First-principles data

ScInAl2N4 (P2/m), +2% biaxial strain in (001), no Poisson relaxation
functional: M06
calculated band gap: 3.6 eV

Ge4SeTe3 (Cmmm)
functional: hybrid DFT (HSE06)
calculated band gap: 0.2 eV